r²SCAN+U gives MgMo2O5 (Cmcm) a bulk modulus K of 167 GPa. r²SCAN+rVV10 predicts that AlNb₄C₂ (#63) has a bulk modulus K of 219 GPa. r2SCAN gives Ta₂Ti₃B₆ (#65) a bulk modulus K of 260 GPa. r²SCAN+rVV10 predicts that GaFeMn₄ (#71) has a bulk modulus K of 100 GPa. r2SCAN gives Ca2RhIrO6 (P21/c) a bulk modulus K of 185 GPa. r2SCAN gives Tc₄Ti₃U (#47) a bulk modulus K of 204 GPa. r²SCAN+rVV10 gives CaCs₄I₆ (#167) a bulk modulus K of 12 GPa. r²SCAN+rVV10 predicts that TiMg₂N₂ (#164) has a bulk modulus K of 130 GPa. r²SCAN+U predicts that Ni₇SrGe₁₂O₃₂ (#8) has a bulk modulus K of 153 GPa. r²SCAN+rVV10 gives BaZnBiSb (I4/mmm) a bulk modulus K of 41 GPa. r2SCAN gives In₂Pd₃As (#63) a bulk modulus K of 118 GPa. PBEsol predicts that Th₂SbP (#166) has a bulk modulus K of 101 GPa. r2SCAN predicts that NiTi₃Si₃ (#12) has a bulk modulus K of 165 GPa. r2SCAN predicts that ZnPd₂Y₆ (#71) has a bulk modulus K of 60 GPa. r²SCAN+rVV10 predicts that MgGeF₆ (#148) has a bulk modulus K of 38 GPa. r²SCAN+rVV10 gives antiperovskite InLa₃N a bulk modulus K of 72 GPa.